Simulation summary

rev-vdW-DF2 predicts that an ordered monolayer of the carboxylic acid C5H10O2 (R-COOH → RCOO* + ½ H2, R = butyl) on unfunctionalized RuAl(110) (grafting density 3.19 molecules/nm², 2 per simulation cell) (remark: this kind of calculation missed its lab check; r2SCAN+rVV10's magnetism here may be an artefact; such tilts were far too large) has a mean tilt of the tails from the surface normal of 76 degrees. rev-vdW-DF2 gives an ordered monolayer of the aminosilane C10H17NSi (O-H* + R-SiMe2(NMe2) → O-SiMe2R* + HNMe2, R = phenyl) on hydroxylated rutile SnO2(110), with 4.7 terminal OH and 4.7 bridging OH per nm² (grafting density 3.11 molecules/nm², 2 per simulation cell) (remark: this kind of calculation missed its lab check; sensitive to the slab's thickness; such tilts were far too large) a mean tilt of the tails from the surface normal of 31 degrees. rev-vdW-DF2 gives an ordered monolayer of the silanetriol C6H8O3Si (O-H* + R-Si(OH)3 → O-Si(OH)2R* + H2O, R = phenyl) on hydroxylated wurtzite ZnO(0001), with 5.6 bridging OH per nm² (3.7 molecules per nm², 2 per cell) (remark: this kind of calculation missed its lab check; the polar slab has an unscreened field; such tilts were far too large; the silanes aren't cross-linked; protons moved, so the layer isn't quite the equation's product; includes a rearrangement of the surface) a mean tilt of the tails from the surface normal of 17 degrees. rev-vdW-DF2 predicts that an ordered monolayer of the phosphonic acid C12H11O3P (R-PO(OH)2 → RPO3H* + ½ H2, R = biphenyl-4-yl) on Ta(110) (clean surface) (grafting density 3.72 molecules/nm², 2 per simulation cell) (remark: this kind of calculation missed its lab check; such tilts were far too large) has a mean tilt of the tails from the surface normal of 34.5 degrees.